First-principles data

compound, symmetry, case, functional, remark, result
the gas-phase dissociative electron attachment e⁻ + CH2Cl → CH2⁻ + Cl, -, -, r2SCAN-D4//ωB97X-D3(BJ), not checked against measurements, thermochemical threshold energy at 0 K 3.51 eV
monoclinic hafnia, P21/c, "(C_O + Mg_Hf) complex, charge state 0, 3-fold coordinated O site, C1 symmetry", HSE06 at r2SCAN's lattice, -, bond length C-O (at the defect) 1.315 Å
pair of neutral Rb and Cd atoms in vacuum, -, "lowest-energy state found, separate α and β spatial orbitals", scalar-relativistic LDA, unlike r2SCAN's, net number of unpaired spins (0.4 Å apart) 1
adsorbate-free Mo (110) facet, -, "C atom (in C5H5Ru; bonded to H, 2 C and Ru; one of 5 alike) of the adsorbed product of the step RuCp2 → Ru(C5H5)* + C5H5*, coverage = 0.89/nm2", PBEsol ΔSCF on r2SCAN+rVV10 geometries, not checked against measurements; the product may have lower forms, "core-level C 1s binding-energy shift (relative to C bonded to H, 2 C and Ru in gaseous RuCp2, after adding the adsorbate-free surface's work function) -0.96 eV"